Calculated properties

Crystal & Space group & System & Method & Remark & Result \\
\hline
monoclinic Rb2ZnSnTe4 & No. 15 & - & r2SCAN+rVV10 & - & modulus of rigidity 7 GPa; Young modulus 19 GPa \\
tetragonal Ag2InAlTe4 & No. 82 & - & phonons at Γ and the response to a field (r2SCAN+rVV10) & - & static dielectric constant used in AMSET 10.7; effective polar-optical-phonon (POP) energy 22 meV \\
(110) orthorhombic Cu8GeTeS5 surface & No. 31 & - & r2SCAN & perhaps lowered by a distortion & surface energy per unit area 0.24 J m-2 \\
Ti5VC4 & C2/m & (001) surface & r2SCAN & - & surface energy per unit area 2.33 J m-2 \\
tetragonal Cd4InO5 & No. 87 & - & PBEsol & - & formation energy per atom -1.10 eV atom⁻¹ \\
rhombohedral Na4CdP2 & No. 166 & - & r2SCAN+rVV10 & - & ρ_calc 2.44 g/cm3; ΔE vs. competing phases 19 meV per atom; cohesive energy 2.29 eV atom⁻¹ \\
monoclinic Y4Cr2TaSbO14 & No. 12 & - & r2SCAN+U, at 300 K with vibrations & - & vibrationally corrected r²SCAN+U equilibrium volume at 300 K 12.19 Å³ per atom \\
monoclinic AgCuGeSe3 & No. 9 & - & r2SCAN & - & ρ_calc 5.66 g/cm3; ΔE vs. competing phases 20 meV per atom; cohesive energy 3.30 eV atom⁻¹ \\
(001) monoclinic ZrTeS surface & No. 11 & - & r2SCAN+rVV10 & - & vacuum work function 5.15 eV \\
(011) orthorhombic K5Te surface & No. 59 & - & r2SCAN & - & vacuum work function 2.21 eV \\
orthorhombic RuSbAs & No. 31 & - & r2SCAN+rVV10 & - & bulk modulus K 147 GPa \\
triclinic RbTlEr4Ta2W4O24 & No. 2 & - & PBE0, of the electrons alone, at long wavelengths & - & refractive index (RI) 1.647; Δn 0.008 \\